Compound	Space group	Functional	Mean Bader charge (La) [e]	Mean Bader charge (Mn) [e]	Mean Bader charge (P) [e]	Mean Bader charge (N) [e]
Mn2LaPN	Cmcm	DFT (r2SCAN)	1.70	0.76	-1.54	-1.69